We ran rev-vdW-DF2 on r²SCAN+rVV10 geometries on an isolated In atom on suspended defect-free single-layer 2H-WSe2, strained 4% biaxially in tension (remark: not checked against measurements) and found that its barrier to pass through the sheet from where it lands is 3.86 eV. When single Mg atom on unsupported 1H-phase MoSe2 monolayer with a Mo vacancy and three of the Se atoms bonded to it also missing, cut from the upper face is calculated with r²SCAN+rVV10 (remark: not checked against measurements; leaving the opening costs more), the barrier to pass through the sheet from where it lands (from above) is 0.31 eV and the barrier to pass through the sheet from where it lands (from below) is 0.08 eV. When one In adatom on free-standing monolayer 1H-MoS2 with two S vacancies, one per face at the closest possible separation, under 6% biaxial tensile strain is calculated with HSE06+rVV10 on r²SCAN+rVV10 geometries (remark: not checked against measurements; the saddle is unconfirmed; assumes that the spin changes freely; leaving the opening costs more), the barrier to pass through the sheet from where it lands is 0.16 eV and the barrier to pass through the sheet from its deepest site is 1.12 eV. When Sr adatom on free-standing 1H-MoS2 monolayer with a θ = 21.8° 5-7 tilt GB featuring Mo-Mo bonds is calculated with HSE06+rVV10 on r²SCAN+rVV10 geometries (remark: not checked against measurements; assumes that the spin changes freely), the barrier to pass through the sheet from where it lands is 6.91 eV. When 1H-MoSe2 monolayer, free-standing, with one top-side Se point vacancy and one Re atom is calculated with RPBE on r²SCAN+rVV10 geometries (remark: not checked against measurements; the top is a crossing of two electronic states; from below, a trap on the path costs more to leave; assumes that the spin changes freely), the barrier to pass through the sheet from where it lands (from above) is 3.32 eV. We ran r²SCAN+rVV10 on Nb single atom + V_Se(top) in free-standing GaSe monolayer (remark: not checked against measurements; a trap on the path costs more to leave; from below, a trap on the path costs more to leave; assumes that the spin changes freely; leaving the opening costs more; this method shows no barrier at that structure) and found that its barrier to pass through the sheet from where it lands (from below) is -0.04 eV. When Hf single atom + V_S(top) + V_S(bottom), nearest pair, in free-standing 1T-HfS2 monolayer is calculated with r²SCAN+rVV10 (remark: not checked against measurements; a trap on the path costs more to leave; assumes that the spin changes freely), the barrier to pass through the sheet from where it lands is 1.80 eV. We ran r²SCAN+rVV10 on lone rhenium atom on a free-standing one-layer 1T-HfS2 membrane with one missing S atom in the top face (remark: not checked against measurements) and found that its barrier to pass through the sheet from where it lands (from above) is 1.65 eV and its barrier to pass through the sheet from where it lands (from below) is 2.09 eV. When Zr single atom + V_Se(top) + V_Se(bottom), nearest pair, in free-standing 1T-PtSe2 monolayer is calculated with HSE06+rVV10 on r²SCAN+rVV10 geometries (remark: not checked against measurements; may not be converged; assumes that the spin changes freely; leaving the opening costs more), the barrier to pass through the sheet from where it lands is 0.95 eV. We ran RPBE-D3(0) on r²SCAN+rVV10 geometries on one P atom on a free-standing trigonal prismatic (1H) WS2 monolayer with one top-plane S atom removed (remark: r2SCAN+rVV10 missed the one such barrier measured; bonds of the sheet break open; new bonds form within the sheet; a lower path may be missing; the atom probably desorbs more easily than it passes; partly strain, at r2SCAN+rVV10's lattice constant) and found that its barrier to pass through the sheet from where it lands (from above) is 6.60 eV and its barrier to pass through the sheet from where it lands (from below) is 3.04 eV. We ran HSE06+rVV10 on r²SCAN+rVV10 geometries on one Pd atom on defective free-standing monolayer 1H-MoS2 (a single V_S in the upper face) under 6% biaxial tension (remark: not checked against measurements; from below, a trap on the path costs more to leave) and found that its barrier to pass through the sheet from where it lands (from above) is 1.12 eV and its barrier to pass through the sheet from where it lands (from below) is 0.02 eV. When one H atom on free-standing pristine monolayer 1H-MoS2 is calculated with RPBE-D3(0) on r²SCAN+rVV10 geometries (remark: r2SCAN+rVV10 missed the one such barrier measured; the atom probably desorbs more easily than it passes; partly strain, at r2SCAN+rVV10's lattice constant), the barrier to pass through the sheet from where it lands is 0.93 eV. When Cs single atom + V_Se(top) in free-standing GaSe monolayer is calculated with rev-vdW-DF2 on r²SCAN+rVV10 geometries (remark: not checked against measurements; may not be converged), the barrier to pass through the sheet from where it lands (from above) is 4.49 eV and the barrier to pass through the sheet from where it lands (from below) is 4.43 eV. When one O atom on an unsupported h-BN monolayer with a 21.8° misorientation tilt boundary of five- and seven-membered rings bearing B–B bonds (the relaxed defect's two sides differ, and one is called the upper) is calculated with HSE06-D3(BJ) on r²SCAN+rVV10 geometries (remark: r2SCAN+rVV10 missed the one such barrier measured; bonds of the sheet break open; only between two bound sites, not for getting free; leaving the opening costs more; partly strain, at r2SCAN+rVV10's lattice constant), the barrier to pass through the sheet from where it lands (from above) is 2.21 eV and the barrier to pass through the sheet from where it lands (from below) is 1.38 eV. When one Y atom on an unsupported 1H-MoS2 monolayer in which a single Mo is replaced with Re is calculated with HSE06+rVV10 on r²SCAN+rVV10 geometries (remark: not checked against measurements; a trap on the path costs more to leave), the barrier to pass through the sheet from where it lands is 3.04 eV. We ran r²SCAN+rVV10 on one In atom on free-standing monolayer graphene with a single C vacancy at 4% biaxial stretching (remark: not checked against measurements; assumes that the spin changes freely; leaving the opening costs more) and found that its barrier to pass through the sheet from where it lands is 1.38 eV. When Y single atom + V_Se(top) in free-standing InSe monolayer is calculated with r²SCAN+rVV10 (remark: not checked against measurements; may not be converged; a trap on the path costs more to leave; from below, a trap on the path costs more to leave), the barrier to pass through the sheet from where it lands (from above) is 0.81 eV and the barrier to pass through the sheet from where it lands (from below) is 0.44 eV. When one Cs atom on an unsupported 1H-MoS2 monolayer in which a single Mo is replaced with Re is calculated with rev-vdW-DF2 on r²SCAN+rVV10 geometries (remark: not checked against measurements; assumes that the spin changes freely), the barrier to pass through the sheet from where it lands is 12.89 eV and the barrier to pass through the sheet from its deepest site is 12.93 eV. We ran HSE06-D3(BJ) on r²SCAN+rVV10 geometries on one Se atom on free-standing monolayer h-BN with a Stone–Wales defect (the relaxed defect's two sides differ, and one is called the upper) (remark: r2SCAN+rVV10 missed the one such barrier measured; bonds of the sheet break open; new bonds form within the sheet; a lower site may be missing; the atom heals the defect; the atom probably desorbs more easily than it passes; partly strain, at r2SCAN+rVV10's lattice constant) and found that its barrier to pass through the sheet from where it lands (from above) is 3.10 eV and its barrier to pass through the sheet from where it lands (from below) is 3.10 eV. When a single sulfur atom on a pristine suspended single-layer 1H-MoS2 membrane is calculated with r²SCAN+rVV10 (remark: r2SCAN+rVV10 missed the one such barrier measured; bonds of the sheet break open; the guest pulls one of the sheet's atoms from its place; the atom probably desorbs more easily than it passes; changing places with one of the sheet's atoms may be far easier), the barrier to pass through the sheet from where it lands is 5.58 eV.